DFT results

When a (100)-oriented surface of Fe3Al (#225) is calculated with r²SCAN, the E_surf is 2.19 J/m^2.
We ran r²SCAN on a (01-15)-oriented surface of Y4P3 (#166) and found that its E_surf is 0.97 J/m^2.
When a (110)-oriented surface of B2 FeRh (#221) is calculated with r²SCAN, the E_surf is 2.10 J/m^2.
We ran r²SCAN on a (-111)-oriented surface of Ca3Al3N5 (#2) and found that its E_surf is 1.43 J/m^2.
We ran r²SCAN on a (100)-oriented surface of Suzuki phase Na6CdCl8 and found that its E_surf is 0.20 J/m^2.
When a (11-23)-oriented surface of TlMn2Cl6 (#162) is calculated with r2SCAN+U+rVV10 (remark: may be polar), the E_surf is 0.30 J/m^2.
We ran r²SCAN on a (021)-oriented surface of ScCrO3 (#62) and found that its E_surf is 1.90 J/m^2.
When the (010) surface of K2ZnS2 (Ibam) is calculated with r²SCAN, the E_surf is 0.23 J/m^2.
When the (101) surface of Hg2SnSiAs4 (I-4) is calculated with r2SCAN+rVV10, the E_surf is 0.67 J/m^2.
When a (111)-oriented surface of Sr2PrSbO6 (#225) is calculated with r²SCAN (remark: perhaps lowered by a distortion), the E_surf is 1.14 J/m^2.
We ran r²SCAN on the (31-1) surface of Zr2Mo2C3 (C2/m) and found that its E_surf is 1.89 J/m^2.
When a (100)-oriented surface of Mn8Rh (#139) is calculated with r²SCAN, the E_surf is 1.55 J/m^2.
We ran r²SCAN on a (0001)-oriented surface of Ac6IrO12 (#148) and found that its E_surf is 0.70 J/m^2.
We ran r²SCAN on the (20-21) surface of β-Mg3As2 (P-3m1) and found that its E_surf is 0.70 J/m^2.
When a (110)-oriented surface of CsCl-type SrCd is calculated with r²SCAN, the E_surf is 0.56 J/m^2.
When the (100) surface of Ca3Ta2O8 (I41/a) is calculated with r²SCAN, the E_surf is 0.92 J/m^2.
We ran r2SCAN+rVV10 on a (201)-oriented surface of Ag2SnTe2S (#36) (remark: perhaps lowered by a distortion) and found that its E_surf is 0.38 J/m^2.
We ran r2SCAN+rVV10 on a (211)-oriented surface of Cs2CuO2 (#139) and found that its E_surf is 0.32 J/m^2.
We ran r²SCAN on a (210)-oriented surface of Ti6TlBi (#200) and found that its E_surf is 1.54 J/m^2.
We ran r²SCAN on a (112)-oriented surface of Ti4Rh3 (#139) and found that its E_surf is 2.03 J/m^2.
When the (001) surface of CaPbTe2 (P4/mmm) is calculated with r²SCAN, the E_surf is 0.29 J/m^2.
When a (011)-oriented surface of Na3BiO4 (#13) is calculated with r²SCAN, the E_surf is 0.68 J/m^2.
When a (101)-oriented surface of LaGaTe2 (#11) is calculated with r²SCAN, the E_surf is 0.42 J/m^2.
We ran r²SCAN on the (11-2) surface of SrPd3P2 (C2/m) and found that its E_surf is 0.92 J/m^2.